Computed values

Calculations on rhombohedral Eu<sub>2</sub>NH (R-3m) with r²SCAN yield a d<sub>NN</sub>(Eu–N) of 2.50 Å and a d<sub>NN</sub>(Eu–H) of 2.67 Å.
Calculations on SrCoO3 (C2/c) with r²SCAN+U yield a d<sub>NN</sub>(Co–O) of 1.83 Å and a d<sub>NN</sub>(Sr–O) of 2.58 Å.
Calculations on tetragonal Ag<sub>2</sub>CeSi<sub>2</sub> (I4/mmm) with r²SCAN yield a shortest Si–Si bond length of 2.33 Å, a d<sub>NN</sub>(Ag–Si) of 2.61 Å and a d<sub>NN</sub>(Ce–Si) of 3.22 Å.
Calculations on cubic Pa<sub>2</sub>La<sub>2</sub>O<sub>7</sub> (Fd-3m) with r²SCAN yield a d<sub>NN</sub>(Pa–O) of 2.26 Å and a d<sub>NN</sub>(La–O) of 2.41 Å.
Calculations on orthorhombic AlCa<sub>5</sub> (Cmmm) with r²SCAN yield a d<sub>NN</sub>(Ca–Al) of 3.45 Å and a shortest Ca–Ca bond length of 3.47 Å.
Calculations on tetragonal In<sub>4</sub>RhMg<sub>3</sub> (I4/mmm) with r²SCAN yield a d<sub>NN</sub>(Mg–In) of 2.96 Å, a d<sub>NN</sub>(Rh–In) of 2.96 Å and a shortest Mg–Mg bond length of 3.06 Å.
Calculations on tetragonal Rh<sub>2</sub>Ni<sub>5</sub>Cr (I4/mmm) with r²SCAN yield a d<sub>NN</sub>(Cr–Ni) of 2.50 Å, a shortest Ni–Ni bond length of 2.50 Å and a d<sub>NN</sub>(Ni–Rh) of 2.56 Å.
Calculations on trigonal CoZn<sub>2</sub>Ac<sub>3</sub>O<sub>9</sub> (P-3m1) with r²SCAN+U yield a d<sub>NN</sub>(Co–O) of 1.89 Å, a d<sub>NN</sub>(Zn–O) of 1.98 Å and a d<sub>NN</sub>(Ac–O) of 2.78 Å.
Calculations on hexagonal TlLiSeO<sub>4</sub> (P6<sub>3</sub>) with r²SCAN yield a d<sub>NN</sub>(Se–O) of 1.64 Å, a d<sub>NN</sub>(Li–O) of 1.93 Å and a d<sub>NN</sub>(Tl–O) of 2.84 Å.
With r²SCAN+U, we obtain for rhombohedral CrKF<sub>6</sub> (R-3) a d<sub>NN</sub>(Cr–F) of 1.77 Å and a d<sub>NN</sub>(K–F) of 2.82 Å.
With r²SCAN+rVV10, we obtain for rhombohedral As<sub>2</sub>TeSe<sub>2</sub> (R-3m) a d<sub>NN</sub>(As–Se) of 2.65 Å and a d<sub>NN</sub>(As–Te) of 2.95 Å.
With r²SCAN+U, we obtain for orthorhombic PdCuO<sub>3</sub> (Cmmm) a d<sub>NN</sub>(Cu–O) of 1.87 Å and a d<sub>NN</sub>(Pd–O) of 1.98 Å.
Calculations on tetragonal InCu<sub>2</sub>Bi<sub>2</sub>O<sub>4</sub>Se<sub>2</sub> (I4/mmm) with r²SCAN+rVV10 yield a d<sub>NN</sub>(Bi–O) of 2.22 Å, a d<sub>NN</sub>(In–O) of 2.31 Å and a d<sub>NN</sub>(Cu–Se) of 2.44 Å.
Calculations on monoclinic CdLa<sub>2</sub>B<sub>10</sub>O<sub>19</sub> (C2) with r²SCAN yield a d<sub>NN</sub>(B–O) of 1.33 Å, a d<sub>NN</sub>(La–O) of 2.24 Å and a d<sub>NN</sub>(Cd–O) of 2.31 Å.
Calculations on monoclinic ZnPbAgCl<sub>5</sub> (C2/c) with r²SCAN+rVV10 yield a d<sub>NN</sub>(Zn–Cl) of 2.24 Å, a d<sub>NN</sub>(Ag–Cl) of 2.49 Å and a d<sub>NN</sub>(Pb–Cl) of 2.83 Å.
Calculations on monoclinic InYCsTe<sub>3</sub> (P2<sub>1</sub>/m) with r²SCAN+rVV10 yield a d<sub>NN</sub>(In–Te) of 2.86 Å, a d<sub>NN</sub>(Y–Te) of 3.03 Å and a d<sub>NN</sub>(Cs–Te) of 3.71 Å.
With r²SCAN+U, we obtain for tetragonal MoNpBa<sub>2</sub>O<sub>6</sub> (I4/m) a d<sub>NN</sub>(Mo–O) of 2.12 Å, a d<sub>NN</sub>(Np–O) of 2.12 Å and a d<sub>NN</sub>(Ba–O) of 2.83 Å.
With r²SCAN, we obtain for tetragonal Ca<sub>5</sub>Sr<sub>3</sub> (P4mm) a shortest Ca–Ca bond length of 3.90 Å, a d<sub>NN</sub>(Sr–Ca) of 4.02 Å and a shortest Sr–Sr bond length of 4.11 Å.
Calculations on triclinic Tl<sub>6</sub>Hg<sub>2</sub>Te<sub>3</sub> (P-1) with r²SCAN+rVV10 yield a shortest Hg–Hg bond length of 2.89 Å, a d<sub>NN</sub>(Hg–Tl) of 3.05 Å, a d<sub>NN</sub>(Hg–Te) of 3.12 Å and a d<sub>NN</sub>(Tl–Te) of 3.16 Å.
With r²SCAN, we obtain for cubic Co<sub>4</sub>FeSc (F-43m) a shortest Co–Co bond length of 2.37 Å, a d<sub>NN</sub>(Fe–Co) of 2.78 Å and a d<sub>NN</sub>(Sc–Co) of 2.79 Å.
With r²SCAN, we obtain for hexagonal RhHf<sub>6</sub>Te<sub>2</sub> (P-62m) a d<sub>NN</sub>(Hf–Rh) of 2.63 Å and a d<sub>NN</sub>(Hf–Te) of 2.97 Å.
Calculations on K2MnW3O12 (R-3m) with r²SCAN+U yield a d<sub>NN</sub>(W–O) of 1.86 Å, a d<sub>NN</sub>(Mn–O) of 1.87 Å and a d<sub>NN</sub>(K–O) of 3.04 Å.
Calculations on cubic InAgYGd (F-43m) with r²SCAN yield a d<sub>NN</sub>(Gd–Ag) of 3.22 Å, a d<sub>NN</sub>(Gd–In) of 3.22 Å and a d<sub>NN</sub>(Y–Ag) of 3.22 Å.
With r²SCAN, we obtain for monoclinic Al<sub>7</sub>Co<sub>2</sub>Mg<sub>3</sub> (C2/c) a d<sub>NN</sub>(Co–Al) of 2.35 Å and a d<sub>NN</sub>(Mg–Co) of 2.59 Å.